DFT results

According to r2SCAN with spin–orbit coupling, electrons in CuPSe4 (C2/c) (remark: The undoped crystal's own electrons and holes change the coefficient by 10 μV/K or more up to 10¹⁸ per cm³ at 600 K and up to 10¹⁹ at 900 K, and the second set's often at heavier doping and lower temperature too. Those values hang on the gap, and on giving electrons and holes the same relaxation time. r2SCAN usually makes a gap too narrow. HSE06 gives these bands a gap of 1.24 eV) has a highest power factor over relaxation time (300 K) of 17 ×10¹⁰ W/(m K² s), a highest power factor over relaxation time (600 K) of 31 ×10¹⁰ W/(m K² s) and a highest power factor over relaxation time (900 K) of 37 ×10¹⁰ W/(m K² s).
At the DFT (r2SCAN) level, orthorhombic NiSi (Pmmn) (T = 600 K) shows a cubic forces at classical thermal displacements percent of harmonic of 24, a four phonon percent of heat carrying phonons scattering of 14 and a tunnelling percent of conductivity of 2.
According to HSE06 with spin–orbit coupling, electron transport in tetragonal MgHg4Se5 (I-4m2) has a Seebeck coefficient at 900 K (doping 1e+18 per cm³) of -175 μV/K and a Seebeck coefficient at 900 K (doping 1e+19 per cm³) of -125 μV/K.
According to DFT (r2SCAN), orthorhombic Sr2PdO4 (Pbam) has an electron Frohlich coupling of 2.37, an electron polaron binding of 124 meV, an electron polaron mass of 2.9 m_e, a hole Frohlich coupling of 2.24, a hole polaron binding of 117 meV and a hole polaron mass of 2.7 m_e.
According to DFT (r2SCAN), rhombohedral MgS (R3m) (T = 600 K) has a frequency below which heat is carried (50%) of 95 cm-1 and a frequency below which heat is carried (90%) of 181 cm-1.
According to r2SCAN+rVV10, tetragonal AgIn2SbTe2 (I-4m2) has a mean phonon frequency of 107 cm-1, a Debye temperature of the mean phonon frequency of 205 K, a widest phonon gap of 0 cm-1, a zero point energy of 19.8 meV/atom and an isochoric specific heat at 298 K of 0.204 J/(g K).
At the HSE06 with spin–orbit coupling level, electrons in ScTaS4 (P2/m) shows a Seebeck coefficient at 600 K (doping 1e+18 per cm³) of -624 μV/K, a Seebeck coefficient at 600 K (doping 1e+19 per cm³) of -445 μV/K, a Seebeck coefficient at 600 K (doping 1e+20 per cm³) of -255 μV/K and a Seebeck coefficient at 600 K (doping 1e+21 per cm³) of -73 μV/K.
According to r2SCAN with spin–orbit coupling, monoclinic CuScTe2 (C2/m) (remark: The undoped crystal's own electrons and holes change the coefficient by 10 μV/K or more up to 10¹⁸ per cm³ at 300 K, up to 10¹⁹ at 600 K and up to 10²⁰ at 900 K, and the second set's often at heavier doping and lower temperature too. Those values hang on the gap, and on giving electrons and holes the same relaxation time. r2SCAN usually makes a gap too narrow. HSE06 gives these bands a gap of 0.48 eV) has a undoped Seebeck coefficient (300 K) of 59 μV/K, a undoped Seebeck coefficient (600 K) of 53 μV/K and a undoped Seebeck coefficient (900 K) of 50 μV/K.
At the DFT (r2SCAN) level, tetragonal SrCu6P2 (P4/mmm) shows a rms displacement along one axis at 298 K (Sr) of 0.103 Å, a rms displacement along one axis at 298 K (Cu) of 0.115 Å and a rms displacement along one axis at 298 K (P) of 0.099 Å.
According to DFT (r2SCAN), CaIrBO5 (P-1) (remark: has imaginary modes) has a most imaginary phonon frequency of -42 cm-1.
At the r2SCAN+rVV10 level, orthorhombic CsPr2Ag3Te5 (Cmcm) (T = 300 K) shows a median free path (heat carriers) of 27 nm, a median speed (heat carriers) of 1.4 km/s and a median lifetime (heat carriers) of 15 ps.
At the r2SCAN+rVV10 level, triclinic ZnIn2Te3Se (P1) shows a volume of 31.8 Å³/atom.
At the DFT (r2SCAN) level, tetragonal Nd2MoO6 (I4_1/acd) shows a rms displacement at 298 K (Nd, c) of 0.069 Å, a rms displacement at 298 K (Nd, perpendicular to c) of 0.067 Å, a rms displacement at 298 K (Mo, c) of 0.058 Å, a rms displacement at 298 K (Mo, perpendicular to c) of 0.096 Å, a rms displacement at 298 K (O, c) of 0.094 Å and a rms displacement at 298 K (O, perpendicular to c) of 0.097 Å.
At the DFT (r2SCAN) level, monoclinic Pb2Ti4O9F2 (C2/m) shows an isochoric specific heat at 298 K of 0.426 J/(g K).
According to DFT (r2SCAN), BaSiN2 (Cmce) (at 600 K) has a median speed (heat carriers along the worst direction) of 1.8 km/s and a median lifetime (heat carriers along the worst direction) of 11 ps.
According to r2SCAN+rVV10, orthorhombic RbMgI3 (Pnma) has a mean phonon frequency (Rb) of 67 cm-1, a mean phonon frequency (Mg) of 185 cm-1 and a mean phonon frequency (I) of 72 cm-1.